Calculated properties

According to DFT (r2SCAN), LaZrO2 in P3 has a density ρ of 6.52 g/cc and an E_hull (compound itself excluded from the hull) of 100 meV atom⁻¹.

At the r²SCAN+DMFT at 600 K with a fixed double counting, paramagnetic level, tetragonal Co3Si5 in I4/m shows a band gap of the paramagnetic state from DMFT of 0.0 eV, a mass enhancement m*/m from DFT+DMFT of 1.24, a Sommerfeld coefficient γ per formula unit from DMFT of 8.2 mJ/(mol K²), a maximum instantaneous local moment along a single axis (DMFT) of 1.29 Bohr magnetons and a maximum persistent local moment μ_loc (one Cartesian component, paramagnetic DMFT) of 0.18 Bohr magnetons.

At the DFT (r2SCAN) level, In in I4/mmm shows a magnetic moment per atom of 0.0 μB per atom.

At the DFT (r2SCAN) level, tetragonal GaNi5Mn2 in I4/mmm shows a density ρ of 8.57 g/cc, an E_hull (compound itself excluded from the hull) of 35 meV atom⁻¹, an energy of cohesion of 4.33 eV/atom and an electronic density of states at the Fermi level N(EF) of 0.55 per eV per atom.

At the DFT (r2SCAN) level, monoclinic CrVB2 in P2_1/m shows a G-modulus of 241 GPa and a modulus of elasticity of 571 GPa.

At the r²SCAN+U level, cubic CuO in Pm-3m shows an E_form of -0.4 eV/atom. In the lab, CuO (monoclinic, C2/c) shows a formation enthalpy of -155.2 kJ/mol (298 K).

According to DFT (r2SCAN), Mg2Mn2C3 in C2/m has a calculated bandgap of 0.0 eV.

According to r²SCAN+U, tetragonal VAs2O4 in P4_2/mbc has a G-modulus of 29 GPa and a modulus of elasticity of 77 GPa.

According to r²SCAN+rVV10, monoclinic NiK2N2H2 in C2/m has an E_form of -0.1 eV/atom.

At the DFT (r2SCAN) level, tetragonal Ni4SiB in P4/nbm shows an average volume per atom of 10 Å³ per atom.

According to r²SCAN+rVV10, monoclinic InZn4P5 in Pm has a density ρ of 4.46 g/cc, an E_hull (compound itself excluded from the hull) of 51 meV atom⁻¹, an energy of cohesion of 2.95 eV/atom and an electronic density of states at the Fermi level N(EF) of 0.02 per eV per atom.

At the DFT (r2SCAN) level, CsCl-type TcTi shows a calculated bandgap of 0.0 eV.